Simulation summary

At the r²SCAN+rVV10 level, In2CdMgI6 (space group P2_1/m, no. 11) shows a ρ of 5.25 g/cm3, an energy above the lowest-energy combination of other phases of 14 meV/atom and a cohesion energy of 2.49 eV per atom. At the r²SCAN+rVV10 level, YCa2O3 (space group I4/mmm, no. 139) shows a ρ of 4.43 g/cm3, an energy above the lowest-energy combination of other phases of 73 meV/atom, a cohesion energy of 6.09 eV per atom and a D(EF) of 0.19 per eV per atom. At the r²SCAN+U level, MnMg2GeO6 (space group R3, no. 146) shows a ρ of 4.78 g/cm3 and an energy above the lowest-energy combination of other phases of 72 meV/atom. According to r2SCAN, ZnCu3Pt5 (space group P-3m1, no. 164) has a ρ of 16.26 g/cm3, a cohesion energy of 4.87 eV per atom and a D(EF) of 0.445 per eV per atom. At the PBEsol level, Mn2Ce2C3 (space group C2/m, no. 12) shows a ρ of 7.79 g/cm3 and a D(EF) of 1.21 per eV per atom. In experiments on TiS3 (P21/m), the density is 3.25 g/cm³ (x-ray). According to r²SCAN+D3, TiS3 (space group P2_1/m, no. 11) has a ρ of 3.25 g/cm3 and an energy above the lowest-energy combination of other phases of -26 meV/atom. According to PBEsol, MgBeF4 (space group Cmcm) has a ρ of 2.82 g/cm3. According to r2SCAN, TiNb3Re2B4 (space group Pmm2) has a ρ of 10.25 g/cm3, an energy above the lowest-energy combination of other phases of 115 meV/atom, a cohesion energy of 7.06 eV per atom and a D(EF) of 0.46 per eV per atom.